According to DFT-PBEsol, ScGaMgO4 (No. 160) has a G_Hill of 67.72 GPa, a VRH Young's modulus of 179.0 GPa, a second-order elastic constant C11 of 263.5 GPa, a second-order elastic constant C12 of 137.0 GPa and a second-order elastic constant C13 of 117.0 GPa.
At the DFT-PBEsol level, MgTlO6I (No. 149) shows a G_Hill of 50.47 GPa, a VRH Young's modulus of 133.1 GPa, a second-order elastic constant C11 of 222.6 GPa, a second-order elastic constant C12 of 99.19 GPa, a second-order elastic constant C13 of 76.95 GPa and a second-order elastic constant C33 of 165.6 GPa.
According to MACE-MPA-0+D3(BJ) (machine-learned potential), VHf2Pt2S10 (No. 164) has a G_Hill of 28.72 GPa, a VRH Young's modulus of 71.16 GPa, a second-order elastic constant C11 of 149.8 GPa, a second-order elastic constant C12 of 41.54 GPa, a second-order elastic constant C13 of 17.48 GPa and a second-order elastic constant C33 of 41.62 GPa.
According to rev-vdW-DF2, Ca2PbCl6 (No. 162) has a G_Hill of 8.85 GPa, a VRH Young's modulus of 22.77 GPa, a second-order elastic constant C11 of 45.99 GPa, a second-order elastic constant C12 of 13.66 GPa and a second-order elastic constant C13 of 9.88 GPa.